Computed values

1. gas-phase dissociation Zr(NCO)(NMe2)3 → Zr(NMe2)3 + NCO: PBE0-D3(BJ)//ωB97X-D3(BJ) (remark: not checked against measurements) bond dissociation energy at 0 K 5.38 eV
2. the gas-phase dissociation BCpMe2 → BCpMe + CH3: ωB97M-V//ωB97X-D3(BJ) (remark: not checked against measurements) bond dissociation energy at 0 K 4.08 eV
3. the gas-phase dissociation Sb(CF3)2 → Sb(CF3) + CF3: CCSD(T)//ωB97X-D3(BJ) (remark: not checked against measurements) bond dissociation energy at 0 K 2.12 eV
4. gas-phase dissociation LaH(OiPr)2 → La(OiPr)2 + H: PBE0-D3(BJ)//ωB97X-D3(BJ) (remark: not checked against measurements) bond dissociation energy at 0 K 2.64 eV
5. gas-phase dissociation Mg(iPr)2 → Mg(iPr) + iPr: B2GP-PLYP-D3(BJ)//ωB97X-D3(BJ) (remark: not checked against measurements) bond dissociation energy at 0 K 1.99 eV
6. gas-phase dissociation Te(NH2)(NEt2) → Te(NH2) + NEt2: CCSD(T)//ωB97X-D3(BJ) (remark: not checked against measurements) bond dissociation energy at 0 K 1.90 eV
7. gas-phase dissociation SnH3(NEt2) → SnH3 + NEt2: CCSD(T)//ωB97X-D3(BJ) (remark: not checked against measurements) bond dissociation energy at 0 K 2.62 eV
8. gas-phase dissociation Hf(OMe)4(NMe3) → Hf(OMe)3(NMe3) + OCH3: PBE0-D3(BJ)//ωB97X-D3(BJ) (remark: not checked against measurements) bond dissociation energy at 0 K 4.91 eV